Simulation summary

Ti3Nb [I4/mmm]; SevenNet-0 (machine-learned potential); mean atomic volume: 17.6 Å3/atom
ordered NbWS1.5Se2.5 [No. 156]; PBE+D3(BJ); formation energy: -0.82 eV atom⁻¹
HfSnS4 [No. 74], P_S (next to 1 Hf and 2 Sn), on 1 of 16 sublattice sites; WC; M_tot per cell: 1 Bohr magnetons; maximum local spin moment: 0.635 Bohr magnetons
ordered Ta0.5Nb0.5C [No. 156], Sn_Ta, on 1 of 9 sublattice sites; GGA-PBE; substitutional energy: 3.10 eV
MoSeTe [No. 62]; PET-OMat-S+D3(BJ) (machine-learned potential); mean atomic volume: 22.3 Å3/atom
Ba2ZrNbO6 [No. 225], Zr_Ba×, 30-site supercell, all Δμ = 0 relative to the elemental phases; GGA-PBE; formation enthalpy: 3.61 eV
wurtzite aluminium nitride [No. 186], (11-20) face, t_film = 7.8 Å; GGA-PBEsol; ionization potential: 5.72 eV [lab value: AlN (P63mc): ionisation energy = 9.5 eV (air-exposed epitaxial film, unchanged after sputter and anneal, synchrotron ARUPS)]
VSeTe [P-3m1], sheet, 3 layers; DFT-LDA (remark: doubtful); workfunction: 5.47 eV
ordered Cd0.25Zn0.75O [No. 156], (11-20) face, t_film = 4.9 Å; GGA-PBEsol; average nearest-neighbour interatomic distance: 1.920 Å; vertical distance between the film's topmost and bottommost nuclei: 3.690 Å; closest atom–atom distance: 1.853 Å
ordered In0.5Ga0.5S [No. 187], H_i×, supercell of 32 atoms; PBE+D3(BJ) (remark: doubtful: the moment doesn't fit the electron count, so bands are partly filled on this k-mesh); calculated largest spacing between adjacent energy levels near the Fermi level: 0.931 eV; calculated highest occupied to lowest unoccupied eigenvalue gap: 0.000 eV
ordered Si1.5Ge0.5C [No. 20]; GGA-PBE; average electron effective mass: 0.24 m0
TiSi6C7 [No. 160], Al_Si (site 6 of 6), x_Al = 16.7%; GGA-PBEsol; a: 3.110 Å; unit-cell edge length c: 54.86 Å; average distance from the dopant site to its 4 nearest neighbors: 2.003 Å; relative variation of the volume per atom: 2.335 %
hexagonal moly disilicide, Sb_Si, on 1 of 18 sublattice sites; GGA-PBEsol; substitutional energy: 3.04 eV
ordered InAs0.25Sb0.25P0.5 [No. 38]; GGA-PBE; average distance from P to its 4 nearest neighbors: 2.622 Å
Si [C2/m], (001) surface, 11.0 Å film, hydrogen-capped; HSE06@PBE; calculated bandgap: 1.77 eV [lab value: bulk Si (Fd-3m): band gap = 1.11 eV (300 K)]
MoReS4, Vac_Re× in a sheet, 36-site supercell, all Δμ = 0 relative to the elemental phases; PET-OMat-S (machine-learned potential); formation enthalpy: 2.68 eV
Pb3S2Se [No. 164], (11-20) face, t_film = 6.3 Å; GGA-PBEsol; γ_surf: 0.62 J/m2
Cs5KTe2H2 [I4/mmm]; GGA-PBEsol; mass per unit volume: 4.291 g/cm^3; average nearest-neighbour interatomic distance: 3.042 Å; a: 8.149 Å; unit-cell edge length c: 11.20 Å; average distance from K to its 2 nearest neighbors: 2.621 Å; average distance from Cs to its 2 nearest neighbors: 2.905 Å
GaAl3Sb4 [R3m]; r²SCAN; a: 4.367 Å; unit-cell edge length c: 42.73 Å
β-tantalum heminitride; PET-MAD-S 1.6 (machine-learned potential); c44: 146.0 GPa; Hill-averaged Poisson ratio: 0.296; longitudinal sound speed in the polycrystalline material: 5.014 km/s; polycrystalline shear wave velocity: 2.701 km/s; θD from elastic constants: 378.4 K [lab value: Ta2N (phase not stated): Debye temperature = 231 K]
TlGaTeS [No. 160]; r2SCAN+SOC (remark: doubtful: it includes the strain energy of another functional's geometry); formation energy: -0.28 eV atom⁻¹
Al5PAs4 [I-4], (100) surface, 13.4 Å film; GGA-PBEsol; calculated bandgap: 0.34 eV
HgLi3 [No. 225]; PW91; average DOS within approximately ±0.4 eV of the Fermi level: 0.411 states/eV per atom
CaCo2S4 [No. 227]; GGA-PBEsol; mass per unit volume: 3.831 g/cm^3; average nearest-neighbour interatomic distance: 2.321 Å; a: 9.975 Å; average distance from Ca to its 4 nearest neighbors: 2.576 Å
ordered Ta0.5Nb0.5MoAl6 [No. 47], Vac_Al× (site 1 of 6), supercell of 32 atoms; GGA-PBEsol; average DOS within approximately ±0.4 eV of the Fermi level: 0.227 states/eV per atom
HfZr2CN2 [P3m1], V substituting for Hf, 1 in 4; PET-OMAD-S (machine-learned potential); substitutional energy: 1.99 eV
Ru2RhNiAl4 [No. 166], Vac_Ni×, 32-site supercell, all Δμ = 0 relative to the elemental phases; PET-OMat-S (machine-learned potential); formation enthalpy: 2.21 eV
Pt2Al3 [P-3m1], (10-10) surface, 11.0 Å film; GGA-PBE; γ_surf: 1.85 J/m2
ordered Cd0.5Hg0.5Te [No. 8], In_Cd (site 3 of 3), on 1 of 9 sublattice sites; GGA-PBEsol (remark: doubtful); a: 15.30 Å; cell length b: 4.619 Å
B1 strontium monoxide, (001) face, t_film = 10.4 Å; HSE06@PBE; CBM depth below vacuum: 1.06 eV [lab value: SrO (Fm-3m): electron affinity = 1 eV]
LaC2 (lanthanum carbide), (001)-oriented slab, ~13 Å thick, outermost C replaced by I; GGA-PBEsol; average nearest-neighbour interatomic distance: 2.019 Å; distance between the outermost atomic planes: 13.03 Å; separation between a replacement atom and the closest atom in the rest of the thin film: 2.249 Å
Ru5Si3 [No. 55], (100) face, t_film = 7.8 Å; BLYP; average DOS within approximately ±0.2 eV of the Fermi level: 0.835 states/eV per atom